First-principles data

[r²SCAN+rVV10] tetragonal P42/nmc ZrO2 with Ce substituting 12.5% of the cations, on a (001) polar-phase template at -2% epitaxial strain, in its own energetically favored orientation, one Zr28Ce4O64 quasirandom configuration (remark: this method missed its lab check): average clamped static dielectric constant = 43.0, static εr normal to the film (constant strain, C4 axis along the film normal) = 20.7, lowest principal static dielectric constant at constant strain = 20.7, ε2^S (static, ε1^S ≤ ε2^S ≤ ε3^S, principal values) = 48.6, highest principal component of the static clamped-strain permittivity = 59.6
[harmonic transition-state theory on RPBE//rev-vdW-DF2] elementary step SiHI3* + * → SiI3* + H* on Cu(111) (remark: it probably has a faster way to split; no saddle was found on the path; further bonds break past the saddle): log10 of the backward rate constant in site⁻¹ s⁻¹ at 300 °C and unit coverages = 3.9, log₁₀ of the surface reaction probability per collision from the gas phase at 300 °C = -9.9
[transition-state theory on rev-vdW-DF2//r²SCAN+rVV10] clean ruthenium (0001) surface, dichlorobis(cyclopentadienyl)hafnium adsorbed on a full inhibitor layer of acetylacetone (enol) (bound by Hacac → C5H7O2* + ½ H2; 2.5 per nm²), less one molecule per cell,, in-plane cell area 1.57 nm², pressure of the gas 10 Pa (remark: not checked against measurements; with estimated vibrations): log₁₀ of the equilibrium fractional surface coverage of the undissociated molecule at 250 °C, reactions excluded = -5.1
[DFT (PBEsol)] 3C-silicon carbide (No. 216), manganese interstitial migration, path: the lowest for long-range travel, charge +2 (remark: not checked against measurements): lowest principal component of the activation elastic dipole tensor, transition state minus the orientation average of the ground state (positive if the crystal expands) = -5.1 eV, ΔP2 (ΔP1 ≤ ΔP2 ≤ ΔP3), principal values of the saddle-point elastic dipole minus the orientation-averaged ground-state dipole, positive = expansive = 9.6 eV, largest principal value of the saddle-point elastic dipole tensor relative to the orientationally averaged ground-state dipole tensor (positive for lattice expansion) = 9.6 eV
[r²SCAN+rVV10] 180° domain wall on the (100) plane of Pca2_1 ZrO2, with the tetragonal pattern reversed and the polar layers in register, strained across the polar axis by +1.5% along a and 0% along b (remark: not checked against measurements): computed band gap (of a single domain, on the supercell's k-mesh) = 4.37 eV, computed band gap (with the walls, on the supercell's k-mesh) = 4.11 eV, ΔEv (relative to single domain) = 0.18 eV, CBM shift with respect to the single domain = -0.08 eV
[HSE06 hybrid DFT] silicon-I, defect pair of substitutional arsenic and substitutional platinum, charge 0, spin 1/2, about Cs symmetry, nucleus: As with 3 Si at 2.37 to 2.38 Å and 1 Pt at 2.43 Å, part of the defect, 2.43 Å from the atom with the most spin (remark: the isotropic part lacks core polarization; in a test radical the isotropic part was over 25% off the all-electron value): smallest-magnitude principal value of the ⁷⁵As hyperfine tensor = -42.0 MHz, principal HFCC A(⁷⁵As), intermediate in magnitude = -43.3 MHz, ⁷⁵As A-tensor principal value A3 (ordered by increasing magnitude) = -48.2 MHz
[harmonic transition-state theory on RPBE//rev-vdW-DF2] the reaction MoCp(CO)2(NO)* → MoCp(CO)(NO)* + CO* on Mo(110) precovered with 11.4 O per nm², 1.75 nm² cell (remark: the layer has a lower arrangement that the search missed; the barrier may be too high, as the path starts above the reactants' lowest state; the layer rearranges into a higher form than its reference, and a lower one may exist): log₁₀ of the reaction probability per gas-surface collision at 300 °C, without blocking by the layer = -19.4
[RPBE//rev-vdW-DF2] CH3CH(CH3)NCHCNC(CH2)CH3 adsorbate on Ni(111) (remark: the same calculation in rev-vdW-DF2 missed its lab check): E_f [CH4(g)/NH3(g)/H2(g) reference] = 10.84 eV